Computed values

* heavily bismuth-doped GaN (P63mc, 6.25% of the nitrogen replaced, 2.7×10²¹ dopant atoms/cm³), periodically repeated neutral dopants, lattice constants fixed at the undoped r2SCAN values, no SOC: HSE06 on r2SCAN geometries (remark: not checked against measurements) theoretical centroid of the lowest in-gap impurity band above the VBM 0.72 eV, theoretical bottom of the lowest impurity band in the gap, above the valence band edge 0.57 eV, theoretical lowest in-gap IB top above the VBM 1.01 eV, filling of the lowest impurity band in the gap 100 %, localization on Bi of the lowest impurity band in the gap 36 %, Bi neighbor projection of the lowest in-gap impurity band 29 %